PBEsol run on pseudomorphic Pd on Nb(100) (remark: the same calculation in r2SCAN+rVV10 missed its lab check on wetting) finished: energy per atom to add monolayer 1 from the unstrained bulk metal (negative if it wets) = -1.18 eV, energy per atom to add monolayer 2 from the unstrained bulk metal = -0.18 eV, energy per atom to add monolayer 3 from the unstrained bulk metal = 0.20 eV, change in surface energy from the first monolayer, against the bulk metal = -1.77 J/m², binding energy per atom of the first monolayer against free atoms (positive if bound) = 5.62 eV, energy per atom to bury the first monolayer under the substrate's top layer = 1.32 eV
PBEsol run on pseudomorphic Rh overlayer on clean TiC(100) (remark: the same calculation in r2SCAN+rVV10 missed its lab check on wetting) finished: energy per atom to add monolayer 1 from the unstrained bulk metal (negative if it wets) = 0.51 eV, energy per atom to add monolayer 2 from the unstrained bulk metal = 0.42 eV, energy per atom to add monolayer 3 from the unstrained bulk metal = 0.08 eV, change in surface energy from the first monolayer, against the bulk metal = 0.87 J/m², binding energy per atom of the first monolayer against free atoms (positive if bound) = 6.17 eV